DFT results

compound	symmetry	theory	remark	net magnetization [Bohr magnetons per atom]
triclinic ordered Sb2Se2.25S0.75	P-1, #2	r2SCAN+rVV10	-	0.00
triclinic K8Sr8PbSn7HBr2Cl36F	P1, #1	r2SCAN	-	0.00
YMnB2	Pnma	r2SCAN	-	0.00
monoclinic CuScW2O8	C2/c, #15	r2SCAN	-	0.00
monoclinic Be3SeS2	Cc, #9	HSE06	-	0.00
triclinic Gd15CuSi8O40	P1, #1	r2SCAN	the magnetic order is undecided	0.30
tetragonal Hg2In3AlSn2P8	P-4, #81	r2SCAN+rVV10	-	0.00
tetragonal Lu3Hf2N5	I4/mmm, #139	r2SCAN	-	0.00
C	Immm	HSE06+D3	-	0.00
Cs6Mg5As4S2	Ibam	HSE06+D3	-	0.00
tetragonal GdBi31O16Se32	P4mm, #99	r2SCAN+rVV10	the magnetic order is undecided	0.09
tetragonal ReRuAlSi2	I4mm, #107	r2SCAN	-	0.00
triclinic Ba16HfOsW6O40	P1, #1	r2SCAN	-	0.00
trigonal TlBa6Ru4NbO18	P-3m1, #164	r2SCAN+rVV10	-	0.00
orthorhombic MgInO(PO4)	Pnnm, #58	r2SCAN+rVV10	-	0.00
Zr6Pb3C4	R3m	r2SCAN	the magnetic order is undecided	0.04
monoclinic Ga8O11F2	C2/m, #12	r2SCAN+rVV10	-	0.00
KSr2Ti3ON5	P4/nmm	r2SCAN	-	0.00
orthorhombic CaLa2Cu2Zn4	Cmmm, #65	PBEsol	-	0.00
monoclinic Ag23CdTcSb7O32	C2, #5	r2SCANh	the magnetic order is undecided	0.05
monoclinic Sn2Te2Se	C2/m, #12	r2SCAN+rVV10	-	0.00
tetragonal chromium tantalate	P-421m, #113	r2SCAN	-	0.00
cubic SrErPt4	F-43m, #216	r2SCAN	4f moments left out	0.00
Nb8O13(OH)	P2/m	r2SCAN	-	0.00